Simulation summary

r2SCAN+U gives a random alloy of BiFe0.625Al0.375O3 (R3c) an average iron–oxygen nearest-neighbour (NN) separation of 2.03 Å and an average aluminum–oxygen nearest-neighbour (NN) separation of 1.95 Å.
r²SCAN predicts that a random mixed crystal of Cu<sub>3</sub>As<sub>0.125</sub>Sb<sub>0.875</sub>Se<sub>4</sub> (I-42m) has an average arsenic–selenium nearest-neighbour (NN) separation of 2.48 Å and an average antimony–selenium nearest-neighbour (NN) separation of 2.61 Å.
r²SCAN gives a random alloy of In1.25La0.75O3 (Ia-3) an average indium–oxygen nearest-neighbour (NN) separation of 2.22 Å and an average lanthanum–oxygen nearest-neighbour (NN) separation of 2.41 Å.
r²SCAN predicts that a random mixed crystal of Cu<sub>0.254</sub>Ag<sub>0.746</sub> (Fm-3m) has a mean nearest-neighbour Cu–Cu distance of 2.73 Å, an average copper–silver nearest-neighbour (NN) separation of 2.80 Å and a mean nearest-neighbour Ag–Ag distance of 2.85 Å.
r²SCAN gives a random mixed crystal of V<sub>3</sub>Si<sub>0.75</sub>Sb<sub>0.25</sub> (Pm-3n) an average vanadium–silicon nearest-neighbour (NN) separation of 2.62 Å and an average vanadium–antimony nearest-neighbour (NN) separation of 2.73 Å.
r2SCAN+rVV10 predicts that a random mixed crystal of CdSn<sub>0.9</sub>Si<sub>0.1</sub>P<sub>2</sub> (I-42d) has an average tin–phosphorus nearest-neighbour (NN) separation of 2.51 Å and an average silicon–phosphorus nearest-neighbour (NN) separation of 2.28 Å.
r²SCAN gives a random mixed crystal of Nb<sub>3</sub>Se<sub>2</sub>S<sub>2</sub> (P6<sub>3</sub>/m) an average niobium–selenium nearest-neighbour (NN) separation of 2.66 Å and an average niobium–sulfur nearest-neighbour (NN) separation of 2.56 Å.
r²SCAN gives a random mixed crystal of AlAs<sub>0.923</sub>N<sub>0.077</sub> (F-43m) an average aluminum–arsenic nearest-neighbour (NN) separation of 2.45 Å and an average aluminum–nitrogen nearest-neighbour (NN) separation of 2.02 Å.
r2SCAN+U predicts that a random mixed crystal of CaV<sub>0.25</sub>Zr<sub>0.75</sub>O<sub>3</sub> (Pnma) has an average vanadium–oxygen nearest-neighbour (NN) separation of 1.98 Å and an average zirconium–oxygen nearest-neighbour (NN) separation of 2.09 Å.
r²SCAN predicts that a random alloy of Y1.75Gd0.25O3 (Ia-3) has an average yttrium–oxygen nearest-neighbour (NN) separation of 2.29 Å and an average gadolinium–oxygen nearest-neighbour (NN) separation of 2.32 Å.
r²SCAN gives a random alloy of Ga0.109Al0.891As (F-43m) an average gallium–arsenic nearest-neighbour (NN) separation of 2.46 Å and an average aluminum–arsenic nearest-neighbour (NN) separation of 2.46 Å.
r2SCAN+U predicts that a random mixed crystal of Y<sub>0.5</sub>La<sub>0.5</sub>CoO<sub>3</sub> (Pnma) has an average yttrium–oxygen nearest-neighbour (NN) separation of 2.44 Å and an average lanthanum–oxygen nearest-neighbour (NN) separation of 2.55 Å.
r2SCAN+U predicts that a random mixed crystal of Ni<sub>0.5</sub>Mg<sub>0.5</sub>TiO<sub>3</sub> (R-3) has an average nickel–oxygen nearest-neighbour (NN) separation of 2.08 Å and an average magnesium–oxygen nearest-neighbour (NN) separation of 2.10 Å.
r2SCAN+U predicts that a random mixed crystal of YCr<sub>0.5</sub>P<sub>0.5</sub>O<sub>4</sub> (I4<sub>1</sub>22) has an average chromium–oxygen nearest-neighbour (NN) separation of 1.69 Å and an average phosphorus–oxygen nearest-neighbour (NN) separation of 1.54 Å.
r2SCAN+rVV10 predicts that a random alloy of CuGaTe0.75S1.25 (I-42d) has an average copper–tellurium nearest-neighbour (NN) separation of 2.55 Å, an average copper–sulfur nearest-neighbour (NN) separation of 2.31 Å, an average gallium–tellurium nearest-neighbour (NN) separation of 2.58 Å and an average gallium–sulfur nearest-neighbour (NN) separation of 2.33 Å.
r²SCAN gives a random mixed crystal of CaAl<sub>2</sub>Ga<sub>2</sub>O<sub>7</sub> (C2/c) an average aluminum–oxygen nearest-neighbour (NN) separation of 1.77 Å and an average gallium–oxygen nearest-neighbour (NN) separation of 1.84 Å.